Calculated properties

1. Σ31 (7-32)[11-2] symmetric tilt grain boundary in CsCl-type RhAl: PBEsol (remark: not checked against measurements) γGB 1.596 J m⁻²
2. the Σ53 (720)[001] symmetric tilt grain boundary in fcc Al: PBEsol (remark: the same calculation in r2SCAN missed its lab check) γGB 0.569 J m⁻²
3. asymmetric 52.2° grain boundary (3 -4 0)/(2 -11 10) (Σ75) in bcc W: PBEsol (remark: not checked against measurements) γGB 2.52 J m⁻²
4. Σ83 (735)[11-2] symmetric tilt grain boundary in rock-salt MgO: HSE06 (remark: not checked against measurements) γGB 2.537 J m⁻²
5. hcp Os (10-13)[1-210] symmetric tilt grain boundary: RPBE (remark: the same calculation in r2SCAN missed its lab check) γGB 0.852 J m⁻²
6. 47° asymmetrical (-3 7 -6)//(-3 1 -6) boundary in C11b-structured WSi2: r²SCAN (remark: not checked against measurements; a lower structure may exist) γGB 2.27 J m⁻²
7. the Σ55 (9-52)[11-2] symmetric tilt grain boundary in bcc Ta: r²SCAN (remark: this method missed its lab check; may depend on the cell's size) γGB 1.363 J m⁻², ΔV/A 0.24 Å
8. Σ3 CSL asymmetric tilt boundary in bcc Nb (GB planes (110) and (114), rotation axis [1-10]): r²SCAN (remark: this method missed its lab check) γGB 1.051 J m⁻², ΔV/A 0.12 Å
9. the Σ99 (771)[1-10] symmetric tilt grain boundary in fcc Rh: PBEsol (remark: the same calculation in r2SCAN missed its lab check; a lower structure may exist; may depend on the cell's size) γGB 1.245 J m⁻²
10. Σ3 asymmetric tilt grain boundary with (110) and (114) boundary planes about the [1-10] axis in CsCl-type RuAl: r²SCAN (remark: not checked against measurements) γGB 1.485 J m⁻², ΔV/A 0.33 Å
11. the (001) twin boundary in β-Ga2O3: HSE06 (remark: not checked against measurements) γGB 0.627 J m⁻²
12. symmetric Σ17(530)[001] tilt boundary in face-centered cubic gold: r²SCAN (remark: this method missed its lab check) γGB 0.416 J m⁻², ΔV/A 0.31 Å